DFT results

Within hybrid DFT (HSE06), substitutional calcium on the indium site (CaIn) in ZnInGaO₄ (space group R3m) (ordered structure, -1 charge state) is found to have an on-site force constant of Ca (softest direction) of 6.1 eV/Å², an on-site force constant of Ca (intermediate direction) of 12.9 eV/Å² and an on-site force constant of Ca (stiffest direction) of 12.9 eV/Å². Within DFT (PBEsol), Ca on Si's site in zinc-blende GeSi (space group F-43m) (ordered model, charge -2, Ca relaxed off the site) (remark: from a small supercell, whose images affect the defect strongly; rough, as an atom is too loosely held to be harmonic) is found to have an on-site force constant of Ca (softest direction) of 3.3 eV/Å², an on-site force constant of Ca (intermediate direction) of 3.3 eV/Å² and an on-site force constant of Ca (stiffest direction) of 9.5 eV/Å². Substitutional calcium on the magnesium site (CaMg) in MgO (space group Fm-3m) (electrically neutral) was studied in DFT (PBEsol), where its on-site force constant of Ca (in any direction) equals 17.2 eV/Å². Substitutional calcium on the silicon site (CaSi) in zinc-blende SiC (charge state +1, 3 unpaired electrons) was studied in DFT (r2SCAN), where its on-site force constant of Ca (softest direction) equals 11.6 eV/Å², its on-site force constant of Ca (intermediate direction) equals 11.6 eV/Å² and its on-site force constant of Ca (stiffest direction) equals 11.7 eV/Å².